Formula & Space group & Method & Formation energy [eV/atom] \\
\hline
Be4BN2 & R-3m & r2SCAN & -0.65 \\